crystal, theory, remark, result
amorphous Ni44Pt31P25 alloy, r2SCAN meta-GGA, a learned potential made the glass; this method failed its lab check, total thermal conductivity (600 K) 10.3 W/(m K)
amorphous Ta39Ti29B24Nb8 alloy, r2SCAN meta-GGA, a learned potential made the glass; this method failed its lab check, total thermal conductivity (600 K) 8.96 W/(m K)
amorphous Cr50Al25C25, r2SCAN meta-GGA, a learned potential made the glass; this method failed its lab check, total thermal conductivity (600 K) 7.95 W/(m K)
amorphous Zr50Ti31Al19, r2SCAN meta-GGA, a learned potential made the glass; this method failed its lab check, total thermal conductivity (100 K) 1.90 W/(m K); total thermal conductivity (150 K) 2.68 W/(m K); total thermal conductivity (200 K) 3.42 W/(m K); total thermal conductivity (250 K) 4.15 W/(m K); total thermal conductivity (400 K) 6.34 W/(m K); total thermal conductivity (500 K) 7.82 W/(m K)
amorphous Ta67N33, r2SCAN meta-GGA, a learned potential made the glass; some cells are partly ordered; this method failed its lab check, total thermal conductivity (100 K) 1.50 W/(m K); total thermal conductivity (150 K) 2.09 W/(m K); total thermal conductivity (200 K) 2.66 W/(m K); total thermal conductivity (250 K) 3.23 W/(m K); total thermal conductivity (400 K) 4.96 W/(m K); total thermal conductivity (500 K) 6.14 W/(m K)